{"formula": "Li3O6SbZn2", "sg": "C2/m, no. 12", "xc": "r2SCANh", "formation energy per atom [eV/atom]": -1.89}